DFT results

| Compound | Symmetry | System | Functional | Remark | Result |
|---|---|---|---|---|---|
| α-cristobalite SiO2(101) with a single-silanol density of 4.9 nm⁻² | - | band of the torsion of OH bonded to Zr (one mode per cell) at the reacting site after the step Zr-O-H* + HfCl4 → Zr-O-HfCl3* + HCl (earlier: ZrCl4 binds at O-H and loses Cl as HCl, then H2O replaces the grafted group's Cl with OH, releasing HCl (three times)), simulation cell of 1.6 nm² | DFT-PBEsol | such values missed their lab check in r2SCAN+rVV10; the product may have lower forms; less sure, as it couples to atoms that were held | harmonic wavenumber 366 cm-1 |
| wurtzite gallium nitride | P6_3mc | B_Ga-Be_Ga complex, charge 0, Cs symmetry, local vibrational mode: the 2nd highest of 11, shared by the defect's Be and B | RPBE at r2SCAN's lattice | - | harmonic wavenumber 794 cm-1 |
| Si(111) slab with H atoms on the remaining surface sites | - | band of the rock of GeH3 bonded to Si (mixed with the motion of the slab's own bonds; 4 modes per cell) at the reacting site after the step Ge2H6(g) → GeH3* + GeH3* (at two neighbouring top atoms (bare Si and bare Si)), simulation cell of 1.2 nm² | r2SCAN+rVV10 | the product may have lower forms; less sure, as it couples to atoms that were held | harmonic wavenumber (intensity-weighted mean) 472 cm-1; harmonic wavenumber with D in place of H 397 cm-1 |
| α-Al2O3 | R-3c | Ga on Al's site next to N on O's site, charge +4, C1 symmetry, local vibrational mode: the 2nd highest of 2, an asymmetric O-N-O stretch | RPBE at r2SCAN's lattice | its lab check passed, but had no case like this | harmonic wavenumber 900 cm-1 |
| β-Si3N4(0001) with 6.0 NH2 and 6.0 NH per nm² | - | band of the symmetric N-H stretch of NH2 bonded to Si (one mode per cell) at the reacting site before the step N-H* + N-Hf(NH2)3* → (N)2Hf(NH2)2* + NH3 (earlier: HfCl4 binds at N-H and loses Cl as HCl, then NH3 replaces the grafted group's Cl with NH2, releasing HCl (three times)), 1.5 nm² cell | DFT-PBEsol | such values missed their lab check in r2SCAN+rVV10 | harmonic wavenumber 3379 cm-1 |
| a-InGaZnO4 terminated by OH at an areal density of 6.9 nm⁻² | - | band of the bend of OH bonded to Ga and Mo (mixed with the Mo-Cl stretch of Cl bonded to Mo; the lower in wavenumber of 2 such; one mode per cell) at the reacting site after the step O-H* + MoO2Cl2 → O-MoO2Cl* + HCl, simulation cell of 1.2 nm² | DFT-PBEsol | such values missed their lab check in r2SCAN+rVV10; one small patch, and a learned potential made the glass; the product may have lower forms; less sure, as it couples to atoms that were held | harmonic wavenumber 416 cm-1 |
| clean Ru(0001) | - | band of the W-Cl stretch of Cl bonded to W (one mode per cell) at the reacting site after the step WCl4* → WCl3* + Cl* (earlier: WCl5 dissociates at its bond to Cl), simulation cell of 1.0 nm² | rev-vdW-DF2 | such values missed their lab check in r2SCAN+rVV10; the product may have lower forms | harmonic wavenumber 342 cm-1 |